Simulation summary

Compound  Space group  Case  Functional  Remark  Result
alpha-quartz SiO2  P3221  Bi on Si's site, in its lowest form at each charge  DD-r2SCAN  a doubtful state; not checked against measurements  relaxation volume of the defect with charge -1, electron chemical potential at the VBM 33.8 Å³; Ω_rel for q = -1 with E_F at the conduction-band minimum 13.2 Å³; slope of defect formation energy vs. (001) biaxial tensile strain, charge state -1, Fermi level at VBM -162 meV/%; strain derivative of the defect formation energy for uniaxial stress along [100] (tensile strain positive), charge state -1, E_F at the VBM, minimum over defect orientations -95 meV/%; max. dE_f/dε over orientations (uniaxial stress ∥ [100], tensile ε > 0, q = -1, E_F = E_VBM) -17 meV/%
wurtzite AlN  -  Si substituting for N, defect charge -1, conc. 1E20 cm-3, w/o free-carrier scattering, directional avg.  r2SCAN + T-matrix and Boltzmann transport  this method missed its lab check on dopants that give free carriers; the defect's scattering is probably a little low; the change in the bonds probably reaches beyond the atoms calculated  LTC at room temperature with the defect modelled solely by changes in interatomic force constants 155 W/(m K)
gaseous InEt  -  name: ethylindium  ωB97M-V//ωB97X-D3(BJ)  more diffuse functions might bind the anion more  anion energy change on optimisation from the neutral molecule's geometry -0.05 eV
the gas-phase protolysis Pt(CH3)2(cod) + HCOOH → Pt(HCOO)(CH3)(cod) + CH4  -  cod: 1,5-cyclooctadiene  transition-state theory with Eckart tunneling on ωB97M-V//ωB97X-D3(BJ)  this method missed its lab check on rates  high-pressure-limit log₁₀(reaction efficiency per collision) at 100 °C -15.8; high-pressure-limit log₁₀(reaction efficiency per collision) at 200 °C -13.7; high-pressure-limit log₁₀(reaction efficiency per collision) at 300 °C -12.3; high-pressure-limit log₁₀(reaction efficiency per collision) at 400 °C -11.3
aqueous half-reaction [Co(CH2N5)(H2O)5]²⁺ + e⁻ ⇌ [Co(CH2N5)(H2O)5]⁺  -  ligand, in any protonation state: 5-aminotetrazolate  ωB97M-V/C-PCM//B3LYP-D4 with no outer waters and a literature proton hydration energy  the same calculation in ωB97M-V/SMD missed its lab check; a ligand is largely a radical, so the oxidation state is only formal  standard reduction potential vs. SHE 1.81 V
amorphous indium gallium zinc oxide with an atomic ratio of In:Ga:Zn = 1:2:1  -  O atom (bonded to 2 Ga and 1 Zn; 3.50 Å from the defect) at an O vacancy (charge +2; the missing O was bonded to 1 In and 2 Ga; nearest metals In at 1.8 Å, Ga at 2.1 Å, Ga at 2.9 Å, Zn at 3.2 Å and Ga at 3.3 Å)  LAK on r2SCAN geometries  such values missed their lab check; a learned potential made the glass  oxygen-17 quadrupolar coupling C_Q -2.52 MHz
F2 adsorbed on fluorinated monoclinic HfO2(-111), with 18.3 F per nm²  -  coverage 0.76 per nm², reacted: split into 2 × F (on Hf), 1 F-F bond opened  r2SCAN+rVV10  not checked against measurements; the surface is metastable, as it has a lower form; other products may be lower  reactive chemisorption energy, gas-phase reference (negative = exothermic) -3.20 eV
SnS-structured monolayer SnTe  -  relaxed from an initially polar configuration at a biaxial strain of +2%  PBEsol with spin-orbit coupling  not checked against measurements  valence band maximum relative to the vacuum above (at 0.78 of the way from Γ to X) -4.221 eV; conduction band minimum relative to the vacuum above (at 0.80 of the way from Γ to X) -3.605 eV
gaseous IrFCl2  -  name: dichlorofluoroiridium  binary-encounter-Bethe (BEB) theory on Hartree-Fock orbitals with an ωB97M-V threshold  not checked against measurements; Hartree-Fock's electronic state may differ from DFT's  peak electron-impact TICS 11.1 Å²; electron energy at which the ionization cross section peaks 84 eV
wurtzite AlN co-doped with Ca (16.7% of cation sites) and Hf (16.7% of cation sites)  -  (0001) film, -3% epitaxial strain, one Al32Ca8Hf8N48 SQS supercell  r2SCAN+rVV10  -  cell volume per cation 23.45 Å³; c-to-a ratio 1.654; internal parameter u averaged over the cell 0.3768; mean in-plane stress (tensile positive) -9.2 GPa
the reactant complex of the gas-phase insertion ScBr3 + SiCl2 → Sc(SiBrCl2)Br2  -  singlet  ωB97M-V//ωB97X-D3(BJ)  not checked against measurements  H − H(separated reactants) at 298 K -120.0 kJ mol⁻¹
H-terminated Si(001)-(2×1)  -  reaction SiHCl3(g) + H* → SiHCl2* + HCl(g) (exchange with a surface group; the two bonds swap partners) at a surface Ge atom next to Ge, 2.36 nm² surface cell  transition-state theory on ωB97M-V//r2SCAN+rVV10  not checked against measurements  log10 of the reaction rate per free site in s⁻¹ from the gas at 1 Torr and 400 °C -10.3; log10 of the reaction rate per free site in s⁻¹ from the gas at 1 Torr and 600 °C -7.4; log10 of the reaction rate per free site in s⁻¹ from the gas at 1 Torr and 800 °C -5.5; log10 of the reaction rate per free site in s⁻¹ from the gas at 1 Torr and 1000 °C -4.2; log10[k(400 °C)/s⁻¹], starting from the adsorbed state -1.9; log10[k(600 °C)/s⁻¹], starting from the adsorbed state 1.5
*CH3Br → *CH3 + *Br over Mo(110)  -  -  RPBE//rev-vdW-DF2  -  forward barrier E_a,fwd, referenced to the adsorbed reactant 0.46 eV; apparent activation barrier, referenced to the gas-phase reactant 0.23 eV
Yb-doped wurtzite AlN with Yb on 4.17% of cation sites  -  fully relaxed Al46Yb2N48 supercell, one special quasi-random structure  r2SCAN+rVV10  not checked against measurements  cell parameter a 3.130 Å; c-axis lattice constant 4.998 Å
the reaction RuO(acac)* → RuO* + acac* on Ru(10-11)  -  acac: acetylacetonate  RPBE//rev-vdW-DF2  DFT didn't follow the whole path  forward barrier E_a,fwd, referenced to the adsorbed reactant 0.52 eV
polar orthorhombic (Pca21) HfO2 with La on 12.5% of the cation sites and compensating vacancies on 3.12% of the O sites  -  (111) thin film under 0% epitaxial strain, equal biaxial, one Hf28La4O62 SQS supercell, single-domain, Cartesian 1 along the longest lattice vector of the polar cell, 3 along +P with fluorite as the zero of polarization  r2SCAN+rVV10  not checked against measurements  stiffness tensor element c11 322 GPa; stiffness tensor element c22 368 GPa; stiffness tensor element c33 373 GPa; stiffness tensor element c23 135 GPa; stiffness tensor element c13 127 GPa; stiffness tensor element c12 130 GPa